## amorphous Ga2O3, O atom (bonded to 3 Ga; 2.82 Å from the defect) at interstitial H (charge +1; as a hydroxyl; nearest metals Ga at 2.4 Å, Ga at 2.7 Å, Ga at 3.1 Å, Ga at 3.3 Å and Ga at 3.3 Å)
LAK on r²SCAN geometries results
remark: such values missed their lab check; a learned potential made the glass
¹⁷O quadrupole coupling constant (C_Q): 5.90 MHz

## amorphous In-Zn oxide (In:Zn = 1:2), O atom (bonded to 3 In and 1 Zn; 2.43 Å from the defect) at an O vacancy with one H 2.9 Å away (charge -1; as H on metal; the missing O was bonded to 1 In and 3 Zn; the metals nearest to the vacant site are Zn at 1.5 Å, Zn at 1.6 Å, Zn at 1.9 Å, In at 2.7 Å and In at 2.9 Å)
HSE06 on r²SCAN geometries results
remark: such values missed their lab check; a learned potential made the glass; metals trap two of the electrons, and in HSE06 such forms are almost never as stable as charge +1; the sign means little, as η is near 1
¹⁷O quadrupole coupling constant (C_Q): 1.70 MHz

## amorphous indium zinc oxide with an atomic In:Zn ratio of 1:5, O atom (bonded to 3 Zn; to 4 Zn without the defect; 3.45 Å from the defect) at an O vacancy holding two H (charge +2; as one H on metal and a hydroxyl; the missing O was bonded to 4 Zn; nearest metals Zn at 1.7 Å, Zn at 2.0 Å, Zn at 2.2 Å, Zn at 2.6 Å and In at 3.1 Å)
HSE06 on r²SCAN geometries results
remark: such values missed their lab check; a learned potential made the glass; includes a lasting rearrangement of the glass
¹⁷O quadrupole coupling constant (C_Q): 3.29 MHz

## amorphous indium gallium oxide with an atomic In:Ga ratio of 1:2, O atom (bonded to 1 In and 2 Ga; 3.14 Å from the defect) at an O vacancy holding one H (charge -1; as H on metal; the missing O was bonded to 3 Ga; nearest metals Ga at 1.9 Å, Ga at 2.2 Å, Ga at 2.5 Å, Ga at 2.5 Å and Ga at 2.9 Å)
HSE06 on r²SCAN geometries results
remark: such values missed their lab check; a learned potential made the glass; metals trap two of the electrons, and in HSE06 such forms are almost never as stable as charge +1; includes a lasting rearrangement of the glass
¹⁷O quadrupole coupling constant (C_Q): -5.44 MHz

## a-In–Ga–Zn–O with cation ratio In:Ga:Zn = 10:1:1, O atom (bonded to 4 In at 2.09 to 2.27 Å), melt-quench model no. 7, without defects
HSE06 on r²SCAN geometries results
remark: such values missed their lab check; a learned potential made the glass
¹⁷O quadrupole coupling constant (C_Q): 2.80 MHz

## a-In–Ga–Zn–O with cation ratio In:Ga:Zn = 3:1:1, O atom (bonded to 3 In and 1 Zn; 3.16 Å from the defect) at interstitial H (charge -1; as H on metal; nearest metals Zn at 1.6 Å, In at 2.3 Å, In at 2.6 Å, Zn at 3.7 Å and Ga at 3.7 Å)
HSE06 on r²SCAN geometries results
remark: such values missed their lab check; a learned potential made the glass; usually not the lowest form at this charge; includes a lasting rearrangement of the glass
¹⁷O quadrupole coupling constant (C_Q): 0.97 MHz

## amorphous indium zinc oxide with an atomic In:Zn ratio of 5:1, O atom (bonded to 4 In; 3.72 Å from the defect) at an O vacancy holding one H (charge +1; as H on metal; the missing O was bonded to 3 In and 1 Zn; nearest metals In at 2.1 Å, In at 2.2 Å, In at 2.6 Å, Zn at 3.3 Å and In at 3.4 Å)
LAK on r²SCAN geometries results
remark: such values missed their lab check; a learned potential made the glass
¹⁷O quadrupole coupling constant (C_Q): -2.28 MHz

## amorphous gallium zinc oxide with an atomic Ga:Zn ratio of 1:5, O atom (bonded to 4 Zn; 2.85 Å from the defect) at an O vacancy holding one H (charge -1; as H on metal; the missing O was bonded to 1 Ga and 2 Zn; nearest metals Ga at 1.5 Å, Zn at 1.5 Å, Zn at 1.9 Å, Zn at 3.1 Å and Zn at 3.2 Å)
LAK on r²SCAN geometries results
remark: such values missed their lab check; a learned potential made the glass; it may ionize in a larger cell; metals trap two of the electrons, and in HSE06 such forms are almost never as stable as charge +1
¹⁷O quadrupole coupling constant (C_Q): 4.36 MHz

## amorphous indium zinc oxide with an atomic In:Zn ratio of 2:1, O atom (bonded to 2 In and 1 Zn; to 3 In and 1 Zn without the defect; 3.10 Å from the defect) at an O vacancy (charge +2; the missing O was bonded to 3 In; nearest metals In at 2.3 Å, In at 2.7 Å, In at 2.8 Å, Zn at 2.9 Å and Zn at 3.0 Å)
HSE06 on r²SCAN geometries results
remark: such values missed their lab check; a learned potential made the glass; includes a lasting rearrangement of the glass
¹⁷O quadrupole coupling constant (C_Q): 4.14 MHz

## amorphous gallium zinc oxide with an atomic Ga:Zn ratio of 2:1, O atom (bonded to 2 Ga and 1 Zn at 1.82 to 2.00 Å), melt-quench model no. 6, without defects
DFT-r2SCAN results
remark: such values missed their lab check; a learned potential made the glass
¹⁷O quadrupole coupling constant (C_Q): 5.37 MHz
η (EFG): 0.83

## amorphous gallium zinc oxide with an atomic Ga:Zn ratio of 5:1, O atom (bonded to 4 Ga at 1.85 to 2.13 Å) (the lower in coupling of 2 such), melt-quench model no. 8, without defects
HSE06 on r²SCAN geometries results
remark: such values missed their lab check; a learned potential made the glass
¹⁷O quadrupole coupling constant (C_Q): -3.03 MHz

## amorphous In-Ga-Zn oxide (In:Ga:Zn = 2:1:3), O atom (bonded to 4 Zn; 3.12 Å from the defect) at an O vacancy (charge 0; the missing O was bonded to 1 In, 1 Ga and 2 Zn; nearest metals Zn at 1.6 Å, Zn at 1.6 Å, In at 2.0 Å, Ga at 2.3 Å and Zn at 3.3 Å)
LAK on r²SCAN geometries results
remark: such values missed their lab check; a learned potential made the glass
¹⁷O quadrupole coupling constant (C_Q): -2.74 MHz